interstitial O near the interface of amorphous Al2O3 on amorphous In3GaZn2O8, 2.4 Å into the amorphous In3GaZn2O8 from interface 1, bonded to 2 Ga + 1 O at charge +2, bonded to 2 Ga + 1 Zn at charge -2; TASK (remark: one site in one model; the defect moves or rebonds away from this site; its depth differs with its charge; the same calculation in HSE06 missed its lab check); effective correlation energy U (charge 0) 0.39 eV